First-principles data

## clean Ru(0001), reaction HfCp(NMe2)3 → Hf(C5H5)(NMe2)2* + NMe2* (HfCp(NMe2)3 = (cyclopentadienyl)tris(dimethylamido)hafnium) at a full inhibitor layer of benzenethiol (bound by PhSH → C6H5S* + ½ H2; 1.9 per nm²), surface cell area 1.57 nm², p = 10 Pa
transition-state theory on rev-vdW-DF2//r2SCAN+rVV10 results
remark: not checked against measurements; the inhibitors move aside, over an unknown barrier; with estimated vibrations
log10 of the rate constant of the reaction from the adsorbed state in s⁻¹ (250 °C): -11.4

## clean W(110), reaction MoCl5 → MoCl4* + Cl* at a full inhibitor layer of acetone (bound by acetone → C3H5O* + ½ H2; 4.7 per nm²), simulation cell cross-section 1.48 nm²
r2SCAN+rVV10 results
remark: not checked against measurements; a product has no bond to the surface, and might desorb; the inhibitors move aside, over an unknown barrier
reaction energy (from the separated reactants to the adsorbed products): -1.76 eV

## clean (100)-oriented TiN surface, Mo(CO)6 adsorbed on a full inhibitor layer of diethyl sulfide (bound by Et2S → C2H5S* + C2H5*; 2.2 per nm²), simulation cell cross-section 1.78 nm²
optB88-vdW//r2SCAN+rVV10 results
remark: not checked against measurements
molecular adsorption energy (negative if bound): -1.12 eV

## W-terminated WC(0001), bare, MoO2Cl2 adsorbed, simulation cell cross-section 0.88 nm²
transition-state theory on r2SCAN+rVV10 results
remark: not checked against measurements; a bond of the adsorbed molecule is much longer than in the gas; a lower, reacted state exists; a structure isn't fully relaxed
Arrhenius activation energy of molecular desorption (250 °C): 4.33 eV
log10 of the prefactor of molecular desorption in s⁻¹ (250 °C): 18.2
log10 of the rate constant of molecular desorption in s⁻¹ (150 °C): -33.4
log10 of the rate constant of molecular desorption in s⁻¹ (250 °C): -23.5
log10 of the rate constant of molecular desorption in s⁻¹ (350 °C): -16.8
log10 of the rate constant of molecular desorption in s⁻¹ (450 °C): -12.0

## clean Cu(110), reaction C4H9S* → C4H8 + SH* at a full inhibitor layer of butanethiol (bound by BuSH → C4H9S* + ½ H2; 5.6 per nm²), simulation cell cross-section 1.08 nm²
transition-state theory on optB88-vdW//r2SCAN+rVV10 results
remark: r2SCAN+rVV10 missed its lab check on layers' densities and losses; a surface atom is also pulled from its site; other bonds change too; with estimated vibrations
log10 of the reverse rate constant in s⁻¹ (250 °C): 6.5
Arrhenius activation energy of desorption of the gaseous product (250 °C): 0.68 eV
log10 of the rate constant of desorption of the gaseous product in s⁻¹ (250 °C): 10.5

## hydroxylated wurtzite ZnO(0001), with 5.6 bridging OH per nm², reaction O-H* + Hf(NMe2)4 → O-Hf(NMe2)3* + HNMe2 (Hf(NMe2)4 = tetrakis(dimethylamido)hafnium) at a full inhibitor layer of aniline (bound by aniline + OH* → C6H6N* + H2O; 4.9 per nm²), 1.44 nm² cell
optB88-vdW//r2SCAN+rVV10 results
remark: not checked against measurements; from a constrained structure, not a true saddle; the polar slab has an unscreened field
transition-state energy (relative to the separated reactants): 6.06 eV
activation barrier (from the adsorbed state): 6.93 eV
shift of the transition-state energy by the inhibitor (inhibited less uninhibited surface, each at its best site): 8.95 eV

## a-MoO3 with 4.1 OH/nm² (Mo native oxide model), reaction [C4H10O3P]* + Ru(tmm)(CO)3 → [C4H10O3P]Ru(tmm)(CO)2* + CO (Ru(tmm)(CO)3 = tricarbonyl(trimethylenemethane)ruthenium) at a full inhibitor layer of butylphosphonic acid (bound by BuPO3H2 + OH* → PC4H10O3* + H2O; 3.4 per nm²), less one molecule per cell,, surface cell area 1.46 nm², p = 10 Pa
transition-state theory on rev-vdW-DF2//r2SCAN+rVV10 results
remark: not checked against measurements; a structure isn't fully relaxed; from a constrained structure, not a true saddle; its electronic state is in doubt; may be too low, as electrons probably enter the slab's coarsely sampled conduction band; one patch of a glass that a learned potential made; the reference layer relaxed to a lower form; with estimated vibrations
Arrhenius activation energy of the reaction from the adsorbed state (250 °C): 1.79 eV
log10 of the rate constant of the reaction from the adsorbed state in s⁻¹ (250 °C): -4.1
log10 of the reverse rate constant in s⁻¹ (250 °C): 7.0
log10 of the reaction probability per collision (250 °C): -17.4

## Mo(110)-(2×1)-O (0.5 ML, threefold hollow sites), reaction C4H9S* → C4H8 + S* + H* at a full inhibitor layer of butanethiol (bound by BuSH → C4H9S* + ½ H2; 5.0 per nm²), simulation cell cross-section 1.82 nm²
transition-state theory on rev-vdW-DF2//r2SCAN+rVV10 results
remark: r2SCAN+rVV10 missed its lab check on layers' densities and losses; the loss may only thin the layer; with estimated vibrations
log10 of the net rate per site in s⁻¹, ignoring competing reactions (150 °C): -1.8
log10 of the net rate per site in s⁻¹, ignoring competing reactions (250 °C): 1.1
log10 of the net rate per site in s⁻¹, ignoring competing reactions (350 °C): 3.0
log10 of the net rate per site in s⁻¹, ignoring competing reactions (450 °C): 4.4

## a-HfO2 (6.7 OH/nm²), trichloro(cyclopentadienyl)hafnium adsorbed on a full inhibitor layer of acetic acid (bound by AcOH + OH* → C2H3O2* + H2O; 6.7 per nm²), simulation cell cross-section 1.19 nm²
transition-state theory on optB88-vdW//r2SCAN+rVV10 results
remark: not checked against measurements; one patch of a glass that a learned potential made; with estimated vibrations
Arrhenius activation energy of molecular desorption (250 °C): 1.11 eV
log10 of the rate constant of molecular desorption in s⁻¹ (150 °C): 6.5
log10 of the rate constant of molecular desorption in s⁻¹ (250 °C): 9.1
log10 of the rate constant of molecular desorption in s⁻¹ (350 °C): 10.8

## a-Al2O3 (7.2 OH/nm²), reaction MoCl5 → MoCl4* + Cl* at a full inhibitor layer of octylphosphonic acid (bound by OctPO3H2 → OctPO3H2*; 4.5 per nm²), surface cell area 1.11 nm², p = 10 Pa
transition-state theory on HSE06-D3(BJ)//r2SCAN+rVV10 results
remark: not checked against measurements; from a constrained structure, not a true saddle; one patch of a glass that a learned potential made; the final products' energy is unknown; the reference layer relaxed to a lower form; the slab has a lower form; with estimated vibrations
log10 of the net rate per site in s⁻¹, ignoring competing reactions (250 °C): -46.5
log10 of the net rate per site in s⁻¹, ignoring competing reactions (400 °C): -36.7
log10 of the net rate per site in s⁻¹, ignoring competing reactions (550 °C): -30.4

## amorphous SiO2 with 4.1 OH per nm², HfCl4 adsorbed on a full inhibitor layer of phenol (bound by phenol + OH* → C6H5O* + H2O; 4.1 per nm²), less one molecule per cell,, 1.45 nm² cell
transition-state theory on optB88-vdW//r2SCAN+rVV10 results
remark: not checked against measurements; one patch of a glass that a learned potential made; the slab has a lower form; with estimated vibrations
Arrhenius activation energy of molecular desorption (250 °C): 0.64 eV
log10 of the rate constant of molecular desorption in s⁻¹ (150 °C): 8.8
log10 of the rate constant of molecular desorption in s⁻¹ (250 °C): 10.3
log10 of the rate constant of molecular desorption in s⁻¹ (350 °C): 11.3

## hydroxylated hexagonal La2O3(0001), with 10.0 OH per nm², reaction [C6H6N]* + Ru(EtCp)2 → EtCp* + [C6H6N]Ru(EtCp) (Ru(EtCp)2 = bis(ethylcyclopentadienyl)ruthenium) at a full inhibitor layer of aniline (bound by aniline + OH* → C6H6N* + H2O; 3.3 per nm²), less one molecule per cell,, 1.20 nm² cell, gas at 10 Pa
transition-state theory on r2SCAN+rVV10 results
remark: not checked against measurements; from a constrained structure, not a true saddle; the constraint may raise the top; the slab has a lower form; the surface has many forms, and lower ones may exist; the true top may be higher; with estimated vibrations
log10 of the prefactor of the reaction from the adsorbed state in s⁻¹ (250 °C): 12.8
log10 of the rate constant of the reaction from the adsorbed state in s⁻¹ (250 °C): -27.9

## amorphous TiO2 with an OH density of 4.1 nm⁻² and an adsorbed O-Ru(cymene)(chd·H)* left by O-H* + Ru(cymene)(chd), H2 adsorbed, simulation cell cross-section 1.46 nm²
r2SCAN+rVV10 results
remark: one patch of a glass that a learned potential made
change in the cell's dipole moment on adsorption (positive if its positive end points outward): 0.00 e Å
zero-point correction to the adsorption energy: 0.06 eV
harmonic entropy of adsorption (250 °C, 1 bar): -77 J/(mol K)

## bare Co(0001), reaction C4H10O3P* + H2 → BuPO3H2 + H* at a full inhibitor layer of butylphosphonic acid (bound by BuPO3H2 → PC4H10O3* + ½ H2; 5.4 per nm²), 1.47 nm² cell, gas at 10 Pa
transition-state theory on optB88-vdW//r2SCAN+rVV10 results
remark: r2SCAN+rVV10 missed its lab check on layers' densities and losses
log10 of the reverse rate constant in s⁻¹ (250 °C): 8.8
Arrhenius activation energy of desorption of the gaseous product (250 °C): 1.29 eV
log10 of the rate constant of desorption of the gaseous product in s⁻¹ (250 °C): 9.4
log10 of the reaction probability per collision (250 °C): -12.0

## bare Cu(111) versus amorphous HfO2 with 6.7 F per nm², initial uptake of methoxo(methyl)bis(methylcyclopentadienyl)hafnium with no inhibitor, precursor at 10 Pa
transition-state theory on r2SCAN+rVV10 (no better than guessing on published processes) results
remark: this method missed its lab check on sticking probabilities; first steps on ideal surfaces, not a film's selectivity; one patch of a glass that a learned potential made; the limits are for a further step that takes 1 s or no time; the slab has a lower form; this approach missed its lab check on selectivity; uptake on Cu(111) may be too high; uptake on fluorinated HfO2 is rough
lower limit of log10 of the uptake rate on Cu(111) over that on fluorinated HfO2 (150 °C): -5.3
lower limit of log10 of the uptake rate on Cu(111) over that on fluorinated HfO2 (250 °C): -5.9
lower limit of log10 of the uptake rate on Cu(111) over that on fluorinated HfO2 (350 °C): -6.0
upper limit of log10 of the uptake rate on Cu(111) over that on fluorinated HfO2 (150 °C): -0.1
upper limit of log10 of the uptake rate on Cu(111) over that on fluorinated HfO2 (250 °C): 6.1
upper limit of log10 of the uptake rate on Cu(111) over that on fluorinated HfO2 (350 °C): 7.3

## bare cubic TaN(100), distorted, MoOCl4 adsorbed, simulation cell cross-section 1.54 nm²
transition-state theory on r2SCAN+rVV10 results
remark: not checked against measurements; a bond of the adsorbed molecule is much longer than in the gas; a structure isn't fully relaxed; the ideal slab's distortion is peculiar to this cell
Arrhenius activation energy of molecular desorption (250 °C): 7.61 eV
log10 of the prefactor of molecular desorption in s⁻¹ (250 °C): 19.4
log10 of the rate constant of molecular desorption in s⁻¹ (150 °C): -71.3
log10 of the rate constant of molecular desorption in s⁻¹ (250 °C): -53.9
log10 of the rate constant of molecular desorption in s⁻¹ (350 °C): -42.2
log10 of the rate constant of molecular desorption in s⁻¹ (450 °C): -33.7